DFT results

* monoclinic Cu2GeS3, (001) biaxial strain, ε = +0.75%: HISS average volume per atom 18.6 Å3/atom
* CdMgS3Zn (#156), (0001) biaxial strain, ε = -1.2%: MACE-MPA-0 (machine-learned potential) average volume per atom 22.8 Å3/atom
* HfN2Ta (#194): PET-MAD-S 1.6 (machine-learned potential) average volume per atom 11.1 Å3/atom
* CaRhZn2 (#160): r²SCAN+SOC average volume per atom 20.3 Å3/atom
* HfMoNb2 (#65): MACE-MPA-0 (machine-learned potential) average volume per atom 18.3 Å3/atom
* InAl2Se3 (C2/m): r²SCAN+D3(BJ) average volume per atom 26.7 Å3/atom
* Mg5S3Te2 (#44): MS0 average volume per atom 26.6 Å3/atom
* MoSe3 (Im-3): PBEsol average volume per atom 21.3 Å3/atom
* O3ScY (#194): r2SCAN average volume per atom 13.5 Å3/atom
* O8Sr6Zr (#225), under 4 GPa: PET-OMat-S+D3(BJ) (machine-learned potential) average volume per atom 16.7 Å3/atom
* WRu (Pmma): PET-OMat-S (machine-learned potential) average volume per atom 15.0 Å3/atom
* NiO2 (#166): rVV10 average volume per atom 10.2 Å3/atom
* Ag5SbY (#123): PBEsol average volume per atom 21.0 Å3/atom
* AlPSi (#8): LDA average volume per atom 20.1 Å3/atom
* BaMg2Au2 (I4/mmm): r²SCAN+SOC average volume per atom 25.0 Å3/atom
* CdCsF4Tl (#107): HSE06 average volume per atom 20.9 Å3/atom